lithium beryllium indium telluride LiBe2InTe4 (I-4) | r2SCAN+rVV10 | shear modulus: 24 GPa | Young's modulus: 60 GPa
osmium beryllium silicide OsBeSi (I4mm) | r²SCAN | shear modulus: 208 GPa | Young's modulus: 491 GPa